First-principles data

r²SCAN gives an O atom (bonded to 2 In, 1 Ga and 1 Zn; 3.39 Å from the defect) at an O vacancy (charge 0; the missing O was bonded to 1 Ga and 2 Zn; nearest metals Zn at 1.5 Å, Ga at 1.7 Å, Zn at 1.9 Å, Zn at 3.2 Å and Zn at 3.5 Å) in InGaZnO4 (amorphous, quench rate = 3 K/ps) (remark: not checked against measurements; a learned potential made the glass; with the core hole its sign may differ) an initial-state O 1s binding-energy shift (relative to its element's mean in the defect-free film) of 0.20 eV and an initial-state O 1s binding-energy shift (relative to the same atom without the defect) of 0.03 eV.